Computed values

At the r2SCAN shifted to the HSE06 gap with spin–orbit coupling level, I1 N3 Rb2 (space group P4/mbm, tetragonal) shows a lowest photon energy with direct absorption coefficient α_dir ≥ 1 μm⁻¹ of 5.34 eV, a theoretical excess of the optical onset over the energy gap of 0.19 eV, a lowest photon energy with direct absorption coefficient α_dir ≥ 10 μm⁻¹ of 5.81 eV, a direct optical absorption coefficient α at λ = 589 nm of 0.00 per μm and an ideal solar cell efficiency for a 0.5 μm thick absorber with direct absorption only of 0.0 %.
At the r2SCAN+rVV10 shifted to the HSE06 gap level, C18H26Lu2N2O20 (space group P-1, triclinic) shows a lowest photon energy with direct absorption coefficient α_dir ≥ 1 μm⁻¹ of 4.86 eV, a theoretical excess of the optical onset over the energy gap of 0.12 eV, a lowest photon energy with direct absorption coefficient α_dir ≥ 10 μm⁻¹ of 5.15 eV, a direct optical absorption coefficient α at λ = 589 nm of 0.00 per μm and an ideal solar cell efficiency for a 0.5 μm thick absorber with direct absorption only of 0.0 %.
At the r2SCAN shifted to the HSE06 gap level, As1 O5 Pu1 Tl1 (space group C2/c, monoclinic) shows a lowest photon energy with direct absorption coefficient α_dir ≥ 1 μm⁻¹ of 3.16 eV, a theoretical excess of the optical onset over the energy gap of 0.39 eV, a lowest photon energy with direct absorption coefficient α_dir ≥ 10 μm⁻¹ of 3.28 eV, a direct optical absorption coefficient α at λ = 589 nm of 0.00 per μm and an ideal solar cell efficiency for a 0.5 μm thick absorber with direct absorption only of 2.9 %.
At the r2SCAN shifted to the HSE06 gap level, SiS2 (silicon disulfide) (space group Pna21, orthorhombic) shows a lowest photon energy with direct absorption coefficient α_dir ≥ 1 μm⁻¹ of 4.32 eV, a theoretical excess of the optical onset over the energy gap of 0.14 eV, a lowest photon energy with direct absorption coefficient α_dir ≥ 10 μm⁻¹ of 4.51 eV, a direct optical absorption coefficient α at λ = 589 nm of 0.00 per μm and an ideal solar cell efficiency for a 0.5 μm thick absorber with direct absorption only of 0.0 %.
At the r2SCAN+rVV10 shifted to the HSE06 gap level, KSbCl6 (space group C2/c) shows a lowest photon energy with direct absorption coefficient α_dir ≥ 1 μm⁻¹ of 3.52 eV, a theoretical excess of the optical onset over the energy gap of 0.24 eV, a lowest photon energy with direct absorption coefficient α_dir ≥ 10 μm⁻¹ of 3.79 eV, a direct optical absorption coefficient α at λ = 589 nm of 0.00 per μm and an ideal solar cell efficiency for a 0.5 μm thick absorber with direct absorption only of 1.2 %.
At the r2SCAN shifted to the HSE06 gap level, La1 O6 Pu1 Sr2 (space group P21/c, monoclinic) shows a lowest photon energy with direct absorption coefficient α_dir ≥ 1 μm⁻¹ of 3.97 eV, a theoretical excess of the optical onset over the energy gap of 0.78 eV, a lowest photon energy with direct absorption coefficient α_dir ≥ 10 μm⁻¹ of 5.01 eV, a direct optical absorption coefficient α at λ = 589 nm of 0.00 per μm and an ideal solar cell efficiency for a 0.5 μm thick absorber with direct absorption only of 0.5 %.
According to r2SCAN shifted to the HSE06 gap, Sr3La(CN2)2F5 (space group Cm) has a lowest photon energy with direct absorption coefficient α_dir ≥ 1 μm⁻¹ of 5.68 eV, a theoretical excess of the optical onset over the energy gap of 0.20 eV, a lowest photon energy with direct absorption coefficient α_dir ≥ 10 μm⁻¹ of 5.83 eV, a direct optical absorption coefficient α at λ = 589 nm of 0.00 per μm and an ideal solar cell efficiency for a 0.5 μm thick absorber with direct absorption only of 0.0 %.
According to r2SCAN+rVV10 shifted to the HSE06 gap, Rb3MgCl5 (space group I4/mcm) has a lowest photon energy with direct absorption coefficient α_dir ≥ 1 μm⁻¹ of 6.03 eV, a theoretical excess of the optical onset over the energy gap of 0.17 eV, a lowest photon energy with direct absorption coefficient α_dir ≥ 10 μm⁻¹ of 7.53 eV, a direct optical absorption coefficient α at λ = 589 nm of 0.00 per μm and an ideal solar cell efficiency for a 0.5 μm thick absorber with direct absorption only of 0.0 %.
At the r2SCAN+U shifted to the HSE06 gap level, Mn3 Ni2 O8 (space group C2/m, monoclinic) shows a lowest photon energy with direct absorption coefficient α_dir ≥ 1 μm⁻¹ of 3.11 eV, a theoretical excess of the optical onset over the energy gap of 0.26 eV, a lowest photon energy with direct absorption coefficient α_dir ≥ 10 μm⁻¹ of 3.36 eV, a direct optical absorption coefficient α at λ = 589 nm of 0.00 per μm and an ideal solar cell efficiency for a 0.5 μm thick absorber with direct absorption only of 3.1 %.
At the r2SCAN shifted to the HSE06 gap level, Be1 F6 Na2 Rb1 (space group C2/c, monoclinic) shows a lowest photon energy with direct absorption coefficient α_dir ≥ 1 μm⁻¹ of 3.60 eV, a theoretical excess of the optical onset over the energy gap of 0.03 eV, a lowest photon energy with direct absorption coefficient α_dir ≥ 10 μm⁻¹ of 5.40 eV, a direct optical absorption coefficient α at λ = 589 nm of 0.00 per μm and an ideal solar cell efficiency for a 0.5 μm thick absorber with direct absorption only of 0.6 %.
At the r2SCAN+U shifted to the HSE06 gap level, KCr(PO4)F (space group Pna21) shows a lowest photon energy with direct absorption coefficient α_dir ≥ 1 μm⁻¹ of 4.75 eV, a theoretical excess of the optical onset over the energy gap of 0.28 eV, a lowest photon energy with direct absorption coefficient α_dir ≥ 10 μm⁻¹ of 6.39 eV, a direct optical absorption coefficient α at λ = 589 nm of 0.00 per μm and an ideal solar cell efficiency for a 0.5 μm thick absorber with direct absorption only of 0.0 %.
At the r2SCAN+U shifted to the HSE06 gap level, As4 Ca3 Ni3 O16 (space group P21/c, monoclinic) shows a lowest photon energy with direct absorption coefficient α_dir ≥ 1 μm⁻¹ of 4.18 eV, a theoretical excess of the optical onset over the energy gap of 0.35 eV, a lowest photon energy with direct absorption coefficient α_dir ≥ 10 μm⁻¹ of 5.91 eV, a direct optical absorption coefficient α at λ = 589 nm of 0.00 per μm and an ideal solar cell efficiency for a 0.5 μm thick absorber with direct absorption only of 0.0 %.
At the r2SCAN+U shifted to the HSE06 gap level, Cr1 O5 Y2 (space group Pnma, orthorhombic) shows a lowest photon energy with direct absorption coefficient α_dir ≥ 1 μm⁻¹ of 3.43 eV, a theoretical excess of the optical onset over the energy gap of 0.49 eV, a lowest photon energy with direct absorption coefficient α_dir ≥ 10 μm⁻¹ of 4.45 eV, a direct optical absorption coefficient α at λ = 589 nm of 0.00 per μm and an ideal solar cell efficiency for a 0.5 μm thick absorber with direct absorption only of 1.2 %.
At the r2SCAN+U shifted to the HSE06 gap level, Co1 Hf1 O8 Sr4 (space group Cmmm, orthorhombic) shows a lowest photon energy with direct absorption coefficient α_dir ≥ 1 μm⁻¹ of 3.09 eV, a theoretical excess of the optical onset over the energy gap of 0.18 eV, a lowest photon energy with direct absorption coefficient α_dir ≥ 10 μm⁻¹ of 3.35 eV, a direct optical absorption coefficient α at λ = 589 nm of 0.00 per μm and an ideal solar cell efficiency for a 0.5 μm thick absorber with direct absorption only of 3.8 %.
According to r2SCAN+rVV10 shifted to the HSE06 gap, C12H14Cl2N2Sn (space group P21/c, monoclinic) has a lowest photon energy with direct absorption coefficient α_dir ≥ 1 μm⁻¹ of 3.72 eV, a theoretical excess of the optical onset over the energy gap of 0.14 eV, a lowest photon energy with direct absorption coefficient α_dir ≥ 10 μm⁻¹ of 4.16 eV, a direct optical absorption coefficient α at λ = 589 nm of 0.00 per μm and an ideal solar cell efficiency for a 0.5 μm thick absorber with direct absorption only of 0.5 %.
At the r2SCAN shifted to the HSE06 gap level, Ac2 Er1 Ho1 O6 (space group P21/c, monoclinic) (remark: 4f levels left out) shows a lowest photon energy with direct absorption coefficient α_dir ≥ 1 μm⁻¹ of 6.01 eV, a theoretical excess of the optical onset over the energy gap of 0.17 eV, a lowest photon energy with direct absorption coefficient α_dir ≥ 10 μm⁻¹ of 6.63 eV, a direct optical absorption coefficient α at λ = 589 nm of 0.00 per μm and an ideal solar cell efficiency for a 0.5 μm thick absorber with direct absorption only of 0.0 %.
According to r2SCAN shifted to the HSE06 gap, Cs1 Nb1 O6 U1 (space group P21/c, monoclinic) has a lowest photon energy with direct absorption coefficient α_dir ≥ 1 μm⁻¹ of 4.30 eV, a theoretical excess of the optical onset over the energy gap of 0.02 eV, a lowest photon energy with direct absorption coefficient α_dir ≥ 10 μm⁻¹ of 4.64 eV, a direct optical absorption coefficient α at λ = 589 nm of 0.00 per μm and an ideal solar cell efficiency for a 0.5 μm thick absorber with direct absorption only of 0.0 %.
According to r2SCAN shifted to the HSE06 gap, As1 Cd1 F6 K1 (space group P312, trigonal) has a lowest photon energy with direct absorption coefficient α_dir ≥ 1 μm⁻¹ of 5.67 eV, a theoretical excess of the optical onset over the energy gap of 0.03 eV, a lowest photon energy with direct absorption coefficient α_dir ≥ 10 μm⁻¹ of 5.67 eV, a direct optical absorption coefficient α at λ = 589 nm of 0.00 per μm and an ideal solar cell efficiency for a 0.5 μm thick absorber with direct absorption only of 0.0 %.
According to r2SCAN+rVV10 shifted to the HSE06 gap, C4H14N2O16Se6Zn2 (space group P-1, triclinic) has a lowest photon energy with direct absorption coefficient α_dir ≥ 1 μm⁻¹ of 5.28 eV, a theoretical excess of the optical onset over the energy gap of 0.07 eV, a lowest photon energy with direct absorption coefficient α_dir ≥ 10 μm⁻¹ of 5.64 eV, a direct optical absorption coefficient α at λ = 589 nm of 0.00 per μm and an ideal solar cell efficiency for a 0.5 μm thick absorber with direct absorption only of 0.0 %.
At the r2SCAN+U shifted to the HSE06 gap level, Cr1 F6 Mg1 Tl1 (space group Ima2, orthorhombic) shows a lowest photon energy with direct absorption coefficient α_dir ≥ 1 μm⁻¹ of 6.08 eV, a theoretical excess of the optical onset over the energy gap of 0.64 eV, a lowest photon energy with direct absorption coefficient α_dir ≥ 10 μm⁻¹ of 7.35 eV, a direct optical absorption coefficient α at λ = 589 nm of 0.00 per μm and an ideal solar cell efficiency for a 0.5 μm thick absorber with direct absorption only of 0.0 %.
According to r2SCAN+rVV10 shifted to the HSE06 gap, LiGaBr4 (lithium tetrabromogallate) (space group P21/c, monoclinic) has a lowest photon energy with direct absorption coefficient α_dir ≥ 1 μm⁻¹ of 4.74 eV, a theoretical excess of the optical onset over the energy gap of 0.02 eV, a lowest photon energy with direct absorption coefficient α_dir ≥ 10 μm⁻¹ of 5.17 eV, a direct optical absorption coefficient α at λ = 589 nm of 0.00 per μm and an ideal solar cell efficiency for a 0.5 μm thick absorber with direct absorption only of 0.0 %.
According to r2SCAN shifted to the HSE06 gap, Sm2B4O9 (space group P-1) (remark: 4f levels left out) has a lowest photon energy with direct absorption coefficient α_dir ≥ 1 μm⁻¹ of 7.39 eV, a theoretical excess of the optical onset over the energy gap of 0.14 eV, a lowest photon energy with direct absorption coefficient α_dir ≥ 10 μm⁻¹ of 7.82 eV, a direct optical absorption coefficient α at λ = 589 nm of 0.00 per μm and an ideal solar cell efficiency for a 0.5 μm thick absorber with direct absorption only of 0.0 %.
At the r2SCAN shifted to the HSE06 gap level, Cd1 Cs4 F12 Mg3 (space group R-3m, rhombohedral) shows a lowest photon energy with direct absorption coefficient α_dir ≥ 1 μm⁻¹ of 7.92 eV, a theoretical excess of the optical onset over the energy gap of 0.16 eV, a lowest photon energy with direct absorption coefficient α_dir ≥ 10 μm⁻¹ of 8.40 eV, a direct optical absorption coefficient α at λ = 589 nm of 0.00 per μm and an ideal solar cell efficiency for a 0.5 μm thick absorber with direct absorption only of 0.0 %.
At the r2SCAN shifted to the HSE06 gap level, Na2Bi(AsO4)(CO3) (space group P21/m) shows a lowest photon energy with direct absorption coefficient α_dir ≥ 1 μm⁻¹ of 4.97 eV, a theoretical excess of the optical onset over the energy gap of 0.10 eV, a lowest photon energy with direct absorption coefficient α_dir ≥ 10 μm⁻¹ of 5.05 eV, a direct optical absorption coefficient α at λ = 589 nm of 0.00 per μm and an ideal solar cell efficiency for a 0.5 μm thick absorber with direct absorption only of 0.0 %.
According to r2SCAN shifted to the HSE06 gap, Al3 Ca3 N5 (space group P-1, triclinic) has a lowest photon energy with direct absorption coefficient α_dir ≥ 1 μm⁻¹ of 4.13 eV, a theoretical excess of the optical onset over the energy gap of 0.33 eV, a lowest photon energy with direct absorption coefficient α_dir ≥ 10 μm⁻¹ of 4.60 eV, a direct optical absorption coefficient α at λ = 589 nm of 0.00 per μm and an ideal solar cell efficiency for a 0.5 μm thick absorber with direct absorption only of 0.0 %.
At the r2SCAN shifted to the HSE06 gap level, HoAsO4 (space group I41/amd) (remark: 4f levels left out) shows a lowest photon energy with direct absorption coefficient α_dir ≥ 1 μm⁻¹ of 6.42 eV, a theoretical excess of the optical onset over the energy gap of 0.35 eV, a lowest photon energy with direct absorption coefficient α_dir ≥ 10 μm⁻¹ of 7.24 eV, a direct optical absorption coefficient α at λ = 589 nm of 0.00 per μm and an ideal solar cell efficiency for a 0.5 μm thick absorber with direct absorption only of 0.0 %.
According to r2SCAN+rVV10 shifted to the HSE06 gap, C4H16Cl4CuN2O2 (space group C2/c) has a lowest photon energy with direct absorption coefficient α_dir ≥ 1 μm⁻¹ of 3.15 eV, a theoretical excess of the optical onset over the energy gap of 0.29 eV, a lowest photon energy with direct absorption coefficient α_dir ≥ 10 μm⁻¹ of 4.04 eV, a direct optical absorption coefficient α at λ = 589 nm of 0.00 per μm and an ideal solar cell efficiency for a 0.5 μm thick absorber with direct absorption only of 2.2 %.
According to r2SCAN shifted to the HSE06 gap, Al1 F6 K1 Li1 Rb1 (space group R-3m, rhombohedral) has a lowest photon energy with direct absorption coefficient α_dir ≥ 1 μm⁻¹ of 10.25 eV, a theoretical excess of the optical onset over the energy gap of 0.40 eV, a lowest photon energy with direct absorption coefficient α_dir ≥ 10 μm⁻¹ of 10.77 eV, a direct optical absorption coefficient α at λ = 589 nm of 0.00 per μm and an ideal solar cell efficiency for a 0.5 μm thick absorber with direct absorption only of 0.0 %.
According to r2SCAN+rVV10 shifted to the HSE06 gap, Br1 Cl2 Nd1 (space group P21/m, monoclinic) (remark: 4f levels left out) has a lowest photon energy with direct absorption coefficient α_dir ≥ 1 μm⁻¹ of 5.24 eV, a theoretical excess of the optical onset over the energy gap of 0.27 eV, a lowest photon energy with direct absorption coefficient α_dir ≥ 10 μm⁻¹ of 5.63 eV, a direct optical absorption coefficient α at λ = 589 nm of 0.00 per μm and an ideal solar cell efficiency for a 0.5 μm thick absorber with direct absorption only of 0.0 %.
At the r2SCAN+rVV10 shifted to the HSE06 gap level, C7H12ClCuN5O6 (space group P-1) shows a lowest photon energy with direct absorption coefficient α_dir ≥ 1 μm⁻¹ of 3.24 eV, a theoretical excess of the optical onset over the energy gap of 0.00 eV, a lowest photon energy with direct absorption coefficient α_dir ≥ 10 μm⁻¹ of 4.00 eV, a direct optical absorption coefficient α at λ = 589 nm of 0.00 per μm and an ideal solar cell efficiency for a 0.5 μm thick absorber with direct absorption only of 1.5 %.
According to r2SCAN shifted to the HSE06 gap, Cd1 F4 H2 (space group Fddd, orthorhombic) has a lowest photon energy with direct absorption coefficient α_dir ≥ 1 μm⁻¹ of 7.63 eV, a theoretical excess of the optical onset over the energy gap of 0.49 eV, a lowest photon energy with direct absorption coefficient α_dir ≥ 10 μm⁻¹ of 8.15 eV, a direct optical absorption coefficient α at λ = 589 nm of 0.00 per μm and an ideal solar cell efficiency for a 0.5 μm thick absorber with direct absorption only of 0.0 %.
According to r2SCAN+rVV10 shifted to the HSE06 gap, C6H4N4O2Zn (space group P212121, orthorhombic) has a lowest photon energy with direct absorption coefficient α_dir ≥ 1 μm⁻¹ of 4.38 eV, a theoretical excess of the optical onset over the energy gap of 0.09 eV, a lowest photon energy with direct absorption coefficient α_dir ≥ 10 μm⁻¹ of 4.57 eV, a direct optical absorption coefficient α at λ = 589 nm of 0.00 per μm and an ideal solar cell efficiency for a 0.5 μm thick absorber with direct absorption only of 0.0 %.